single Li atom on suspended pristine graphene, 6% biaxial tension applied by RPBE on r²SCAN+rVV10 geometries (remark: not checked against measurements) → permeation barrier across the sheet, referenced to the landing site 5.16 eV
lone Ca atom on a free-standing graphene membrane with a 21.8° tilt grain boundary consisting of pentagons and heptagons by RPBE on r²SCAN+rVV10 geometries (remark: not checked against measurements) → permeation barrier across the sheet, referenced to the landing site 9.05 eV
single Ir atom on freestanding 1H-WSe2 monolayer with two adjacent Se vacancies in the top Se layer by rev-vdW-DF2 on r²SCAN+rVV10 geometries (remark: not checked against measurements; from below, a trap on the path costs more to leave) → out-of-plane diffusion barrier across the sheet from the top side, from the landing site 3.48 eV, ΔE‡ for upward passage through the sheet, relative to the landing site on the lower face 0.07 eV
one Zn atom on unsupported 1H-MoS2 monolayer with three S columns removed around a single ring by r²SCAN+rVV10 (remark: not checked against measurements; leaving the opening costs more) → permeation barrier across the sheet, referenced to the landing site 1.67 eV
one Mn atom on free-standing monolayer 1H-NbS2 with one S vacancy in the upper face by rev-vdW-DF2 (remark: not checked against measurements; assumes that the spin changes freely) → out-of-plane diffusion barrier across the sheet from the top side, from the landing site 1.71 eV, ΔE‡ for upward passage through the sheet, relative to the landing site on the lower face 2.10 eV
one Au atom on free-standing monolayer 1T-HfS2 with one S vacancy in the upper face by HSE06+rVV10 on r²SCAN+rVV10 geometries (remark: not checked against measurements) → out-of-plane diffusion barrier across the sheet from the top side, from the landing site 4.02 eV, ΔE‡ for upward passage through the sheet, relative to the landing site on the lower face 1.00 eV
one W adatom on free-standing monolayer 1H-MoS2 with two S vacancies, one per face at the closest possible separation, under 4% biaxial tensile strain by RPBE on r²SCAN+rVV10 geometries (remark: not checked against measurements; assumes that the spin changes freely) → permeation barrier across the sheet, referenced to the landing site 2.07 eV
lone antimony atom on a free-standing one-layer 1H-MoTe2 membrane with one vacant Te column (two Te atoms missing) by RPBE on r²SCAN+rVV10 geometries (remark: not checked against measurements; leaving the opening costs more) → permeation barrier across the sheet, referenced to the landing site 0.43 eV
isolated Li atom on defective free-standing ML 1T-PtSe2 (one V_Se, upper Se sublayer) by RPBE on r²SCAN+rVV10 geometries (remark: not checked against measurements) → out-of-plane diffusion barrier across the sheet from the top side, from the landing site 1.18 eV, ΔE‡ for upward passage through the sheet, relative to the landing site on the lower face 1.03 eV
one Ni atom on free-standing monolayer 1H-MoSe2 with one Se vacancy in the upper face by RPBE on r²SCAN+rVV10 geometries (remark: not checked against measurements) → out-of-plane diffusion barrier across the sheet from the top side, from the landing site 2.82 eV, ΔE‡ for upward passage through the sheet, relative to the landing site on the lower face 1.42 eV
GaS monolayer, free-standing, with one top-side S point vacancy and one Ta atom by RPBE on r²SCAN+rVV10 geometries (remark: not checked against measurements; the top is a crossing of two electronic states; a trap on the path costs more to leave; from below, a trap on the path costs more to leave; assumes that the spin changes freely) → out-of-plane diffusion barrier across the sheet from the top side, from the landing site 2.29 eV
single W adatom on a free-standing pristine 1T-HfS2 monolayer by RPBE on r²SCAN+rVV10 geometries (remark: not checked against measurements) → permeation barrier across the sheet, referenced to the landing site 2.26 eV
lone potassium atom on a free-standing one-layer 1H-MoS2 membrane with one vacant S column (two S atoms missing) by RPBE on r²SCAN+rVV10 geometries (remark: not checked against measurements) → permeation barrier across the sheet, referenced to the landing site 8.18 eV
single Li atom on freestanding 1T-SnS2 monolayer with two S vacancies at nearest sites on opposite faces by HSE06+rVV10 on r²SCAN+rVV10 geometries (remark: not checked against measurements) → permeation barrier across the sheet, referenced to the landing site 1.21 eV
one Pd atom on free-standing monolayer h-BN with a single B vacancy whose 3 rim atoms are replaced by O by RPBE on r²SCAN+rVV10 geometries (remark: not checked against measurements) → permeation barrier across the sheet, referenced to the landing site 2.02 eV
Mo/1H-MoS2 free-standing monolayer with a four-S vacancy cluster made of two adjacent empty columns (one Mo atom) by HSE06+rVV10 on r²SCAN+rVV10 geometries (remark: not checked against measurements; a lower path may be missing; leaving the opening costs more) → permeation barrier across the sheet, referenced to the landing site 1.92 eV, through-plane migration barrier across the sheet from the deepest site 2.15 eV
one Pt atom on free-standing pristine monolayer 1H-MoS2, at 2% biaxial tension by r²SCAN+rVV10 (remark: not checked against measurements) → permeation barrier across the sheet, referenced to the landing site 3.15 eV
isolated Mo atom on defective free-standing ML 1T-SnS2 (one V_S, upper S sublayer) by HSE06+rVV10 on r²SCAN+rVV10 geometries (remark: not checked against measurements; from below, a trap on the path costs more to leave; the highest hop lies on one face, not in the crossing) → out-of-plane diffusion barrier across the sheet from the top side, from the landing site 1.07 eV, ΔE‡ for upward passage through the sheet, relative to the landing site on the lower face 1.33 eV
one vanadium atom on an unsupported 1H-phase MoSe2 monolayer with one selenium vacancy on the upper side by r²SCAN+rVV10 (remark: not checked against measurements; from below, a trap on the path costs more to leave) → out-of-plane diffusion barrier across the sheet from the top side, from the landing site 2.63 eV, ΔE‡ for upward passage through the sheet, relative to the landing site on the lower face 0.73 eV
single In atom adsorbed on a free-standing 1H-MoS2 monolayer containing one substitutional Nb at one Mo site by HSE06+rVV10 on r²SCAN+rVV10 geometries (remark: not checked against measurements) → permeation barrier across the sheet, referenced to the landing site 7.70 eV
one Nb atom on free-standing nanoporous graphene with a F-terminated one-ring pore (6 C atoms removed, 6 rim atoms each bonded to one F) by RPBE on r²SCAN+rVV10 geometries (remark: not checked against measurements; a trap on the path costs more to leave) → permeation barrier across the sheet, referenced to the landing site 0.41 eV
lone chromium atom on a free-standing one-layer 1H-MoSe2 membrane with one vacant Se column (two Se atoms missing) by r²SCAN+rVV10 (remark: not checked against measurements; assumes that the spin changes freely) → permeation barrier across the sheet, referenced to the landing site 2.39 eV
Ru adatom on free-standing 1H-MoS2 monolayer with a MoS_3 vacancy cut from the upper face, one Mo removed with three of its S neighbours by HSE06+rVV10 on r²SCAN+rVV10 geometries (remark: not checked against measurements; assumes that the spin changes freely; leaving the opening costs more; this method shows no barrier at that structure) → ΔE‡ for upward passage through the sheet, relative to the landing site on the lower face -0.01 eV
Pt on free-standing pristine 1L h-BN under +2% biaxial strain (tensile) by HSE06+rVV10 on r²SCAN+rVV10 geometries (remark: not checked against measurements) → permeation barrier across the sheet, referenced to the landing site 5.99 eV
one Ta atom on free-standing monolayer h-BN with a single B vacancy, at 6% biaxial tension by HSE06+rVV10 on r²SCAN+rVV10 geometries (remark: not checked against measurements) → permeation barrier across the sheet, referenced to the landing site 0.01 eV
one Cr atom on free-standing monolayer 1H-MoS2 with three empty S columns about one ring by RPBE on r²SCAN+rVV10 geometries (remark: not checked against measurements; assumes that the spin changes freely; leaving the opening costs more) → permeation barrier across the sheet, referenced to the landing site 1.29 eV
single Nb adatom on a free-standing h-BN monolayer containing a single B vacancy by r²SCAN+rVV10 (remark: not checked against measurements; assumes that the spin changes freely; leaving the opening costs more) → permeation barrier across the sheet, referenced to the landing site 1.54 eV
isolated Cs atom on defective free-standing ML 1T-PtS2 (one V_S, upper S sublayer) by r²SCAN+rVV10 (remark: not checked against measurements) → out-of-plane diffusion barrier across the sheet from the top side, from the landing site 6.65 eV, ΔE‡ for upward passage through the sheet, relative to the landing site on the lower face 6.35 eV
single Bi adatom on a free-standing h-BN monolayer containing a single N vacancy by r²SCAN+rVV10 (remark: not checked against measurements) → out-of-plane diffusion barrier across the sheet from the top side, from the landing site 7.92 eV, ΔE‡ for upward passage through the sheet, relative to the landing site on the lower face 7.92 eV
lone antimony atom on a free-standing one-layer 1H-NbS2 membrane with one vacant S column (two S atoms missing) by rev-vdW-DF2 (remark: not checked against measurements) → permeation barrier across the sheet, referenced to the landing site 1.25 eV
one V atom on free-standing monolayer 1T-HfS2 with one S vacancy in the upper face by r²SCAN+rVV10 (remark: not checked against measurements; assumes that the spin changes freely) → out-of-plane diffusion barrier across the sheet from the top side, from the landing site 1.94 eV, ΔE‡ for upward passage through the sheet, relative to the landing site on the lower face 2.22 eV
one Ti atom on free-standing pristine monolayer 1H-WS2 by r²SCAN+rVV10 (remark: not checked against measurements; a trap on the path costs more to leave; assumes that the spin changes freely) → permeation barrier across the sheet, referenced to the landing site 2.96 eV